Computed values

- polar o-phase (Pca21) ZrO2 (001) film with 8 layers of metal ions and vacuum on both sides, Ps along c, 1 × (OH⁻ on the + face, H⁺ on the − face) adsorbed per cell of area 27 Å²: r2SCAN+rVV10 (remark: not checked against measurements; sensitive to the arrangement of H; the k-mesh can miss a band edge) electron affinity (from the bulk band edge, polarization's positive face) 2.45 eV, electron affinity (from the bulk band edge, polarization's negative face) 2.32 eV
- polar o-phase (Pca21) HfO2 (001) film with 6 layers of metal ions and vacuum on both sides, polar axis along c, 4 H2O adsorbed on each surface and 1 H⁺ transferred from the positive to the negative surface per 26 Å² cell: one-shot HSE06 on r2SCAN+rVV10 orbitals and geometries (remark: not checked against measurements; some molecules are loosely bound and turn easily; sensitive to the arrangement of H; the k-mesh can miss a band edge) electron affinity (from the bulk band edge, polarization's positive face) 1.10 eV, electron affinity (from the bulk band edge, polarization's negative face) 1.15 eV
- a free-standing (111) film of 5 cation layers cut from polar orthorhombic (Pca21) Hf0.5Zr0.5O2, polar axis c, Hf and Zr in alternate planes, with 1 × (F⁻ added on the positive face and O replaced by F on the negative face) per 45 Å² cell: one-shot HSE06 on r2SCAN+rVV10 orbitals and geometries (remark: not checked against measurements; the k-mesh can miss a band edge) electron affinity (from the bulk band edge, polarization's positive face) 2.65 eV, electron affinity (from the bulk band edge, polarization's negative face) 2.15 eV